Computed values

Q: What does r²SCAN+rVV10 give for Mo-substituted Hf<sub>0.5</sub>Zr<sub>0.5</sub>O<sub>2</sub> in the non-polar orthorhombic Pbcn structure with 12.5% dopant and 6.25% compensating vacancies, both on the cation sublattice (fully relaxed Zr<sub>14</sub>Hf<sub>12</sub>Mo<sub>4</sub>O<sub>64</sub> supercell, one special quasi-random structure)?
A: The average Bader charge of Mo is 2.87 e, the average Bader charge of Hf is 2.73 e, the average Bader charge of Zr is 2.68 e and the average Bader charge of O is -1.28 e.

Q: What does r²SCAN+rVV10 give for molybdenum-doped tetragonal ZrO<sub>2</sub> (P42/nmc), 6.25% of cation sites occupied by Mo, with compensating vacancies on 3.12% of cation sites (fully relaxed Zr<sub>29</sub>Mo<sub>2</sub>O<sub>64</sub> supercell, one special quasi-random structure)?
A: The average Bader charge of Mo is 2.83 e, the average Bader charge of Zr is 2.70 e and the average Bader charge of O is -1.31 e.